First-principles data

crystal  system  functional  remark  result
polar Pca2₁ Hf0.25Zr0.75O2 containing Ba on 6.25% of cation sites together with compensating O-site vacancies on 3.12% of O sites  fully relaxed, one Zr23Hf7Ba2O62 special quasirandom structure (SQS), single-domain, x_1 along the long axis and x_3 along P, with P referenced to fluorite  DFT-r2SCAN  not checked against measurements  elastic stiffness constant C44 81 GPa; elastic stiffness constant C55 70 GPa; elastic stiffness constant C66 95 GPa
dissociation of adsorbed CH2C into CHC* and H* on Si-terminated t-WSi2(112) (tetragonal)  -  rev-vdW-DF2  this method missed its lab check; the surface itself rearranges  ETS − EIS, with the adsorbed reactant as initial state 1.05 eV
bare RuAl(110)  P atom (in HP; bonded to H, and to 2 Ru of the surface) of reacted PH3 (split into HP (on Ru) and 2 × H (on Ru)), coverage 1.00 per nm²  PBEsol ΔSCF on r2SCAN+rVV10 geometries  its lab check passed, but had no case like this; other products may be lower  EB(P 2p3/2) (EF = 0, calibrated to one experimental line) 129.17 eV
the reaction Si3H8* → SiH3SiH2* + SiH3* on Si-terminated Mo3Si(110)  -  optB88-vdW//rev-vdW-DF2  the same calculation in rev-vdW-DF2 missed its lab check; an earlier saddle may be higher; it probably has a faster way to split  ETS − EIS, with the adsorbed reactant as initial state 0.43 eV; transition-state energy relative to the gas-phase reactant -1.52 eV
t-ZrO2 (P42/nmc)  polar-phase (011) in-plane lattice, ε∥ = -3%, this phase in its lowest-energy epitaxial orientation  r2SCAN+rVV10  not checked against measurements  min(apc, bpc, cpc) 5.070 Å; intermediate pseudocubic lattice parameter 5.113 Å; largest pseudocubic lattice parameter 5.198 Å
bare tetragonal SrTiO3(001), SrO-ended  etch step COF2(g) → COF (on 1 O and 2 Sr) + F (on 3 Sr and 1 Ti) (COF2 breaking its C-F bond), 1.21 nm² cell  rev-vdW-DF2//r2SCAN+rVV10  not checked against measurements  reaction energy from the separated reactants to the product -3.79 eV
free-standing (011) slab of polar orthorhombic (Pca21) HfO2 with 8 cation layers  c is the polar axis, 3 O exchanged for 2 N, 1× per 37 Å² on each surface  r2SCAN+rVV10  not checked against measurements; includes the effect of the field from its faces' net charge  surface excess energy per unit area, averaged over the top and bottom surfaces and referenced to the crystal and free NH3 and H2O at 0 K 4.073 J m-2; excess energy over the bulk monoclinic (P21/c) polymorph and free NH3 and H2O molecules at 0 K 1225.1 meV per cation
O-site Cl dopant in amorphous InGaZnO (In/Ga/Zn = 2/2/1)  O site, pre-defect bonds 1.82/1.86 Å to Ga and 1.95 Å to Zn, EF = EC, vs. ½Cl2 and ½O2  HSE06 (relaxed in HSE06)  a learned potential made the glass; not checked against measurements; one site in one model; includes a lasting rearrangement of the glass  charged-state formation energy (q = -1) 3.05 eV
bare Mo(110)  reaction TaCl5 → TaCl4* + Cl* at a full inhibitor layer of aniline (bound by aniline → C6H6N* + ½ H2; 2.6 per nm²), 1.54 nm² cell  rev-vdW-DF2//r2SCAN+rVV10  not checked against measurements; the inhibitors move aside, over an unknown barrier  reaction energy before product desorption, relative to the separated reactants -0.10 eV
XeF2 adsorption on clean P4_2/mnm SnO2(110)  undissociated, 0.78 molecules/nm²  r2SCAN+rVV10  at best metastable, as a reacted form is lower in r2SCAN+rVV10  E_def,surf 0.15 eV; adsorbate contribution to the deformation energy 0.19 eV; interaction energy (E_int) of the distorted fragments, adsorbate and surface -1.61 eV; nonlocal vdW term of the adsorption energy -0.27 eV; change in zero-point energy upon adsorption 0.02 eV; highest adsorbate harmonic frequency 572 1/cm
rubidium–niobium neutral-atom pair in isolation  lowest electronic state found, positive when Nb carries the partial positive charge  scalar-relativistic r2SCAN  -  μ(R = 2.2 Å) -5.70 D; μ(R = 2.4 Å) -5.73 D; μ(R = 2.6 Å) -5.88 D; μ(R = 2.8 Å) -6.14 D
α-cristobalite SiO2(101) surface with 4.9 single silanol groups per nm²  surface O atom (bonded to Si, and to Hf of the adsorbate; 0.3 Å below the adsorbate-free surface's top heavy atom) beside the adsorbed product of the step O-Hf(C5H5)(NMe2)2* + HCOOH → O-Hf(C5H5)(NMe2)(O2CH)* + HNMe2 (earlier: HfCp(NMe2)3 binds at O-H and loses NMe2 as HNMe2), coverage = 0.61/nm2  HSE06 ΔSCF on r2SCAN+rVV10 geometries  its lab check passed, but had no case like this; the product may have lower forms  EB(O 1s) (adsorbate-free surface E_vac = 0, calibrated to one experimental line) 536.35 eV; O 1s BE shift from the substrate signal -1.60 eV
first intermediate in the aqueous oxidation of the Si-Sn bond of SiF3-SnH3 (a cluster model of SiGeSn) by HO2⁻  3 further explicit waters, etchant at 1 mol/L, multistep oxidation; at this point: adduct  B3LYP-D4/C-PCM  -  Si(central)–Sn(leaving) bond length 2.584 Å; silicon–oxygen distance in the new bond 1.667 Å; entering group–reaction centre–leaving group bond angle 125 deg
amorphous In-Ga-Zn-O (In:Ga:Zn = 4:2:3)  O atom (bonded to 2 In, 1 Ga and 1 Zn; 3.52 Å from the defect) at an O vacancy (charge 0; the missing O was bonded to 2 In, 1 Ga and 1 Zn; nearest metals In at 1.7 Å, Zn at 1.9 Å, In at 2.5 Å, Ga at 2.6 Å and Zn at 3.5 Å)  DFT-r2SCAN  not checked against measurements; a learned potential made the glass; it may ionize in a larger cell; with the core hole its sign may differ  initial-state O 1s core-level binding energy shift relative to the O average in the defect-free film 0.15 eV; initial-state O 1s core-level shift (CLS) from the same atom's binding energy in the pristine structure -0.11 eV
gaseous phenol  C atom (bonded to H and 2 C; the 3rd highest in binding energy of 3 such), isolated molecule  r2SCAN on r2SCAN+rVV10 geometries  -  ground-state q_Bader(C) 0.07 e; final-state Bader charge of C, including the core-hole charge -1.26 e
non-crystalline Ga2O3  H atom (neighbours Ga at 1.65 Å (which has 5 O), Ga at 1.81 Å (3 O); nearest O at 2.45 and 2.54 Å) at an O vacancy holding one H (charge 0; as H on metal; the missing O was bonded to 3 Ga; nearest metals Ga at 1.7 Å, Ga at 1.8 Å, Ga at 1.9 Å, Ga at 3.3 Å and Ga at 3.3 Å)  HSE06 on r2SCAN geometries  a learned potential made the glass; this form is never the stable one in HSE06  s-projected atomic spin population (PAW sphere) 0.024 electrons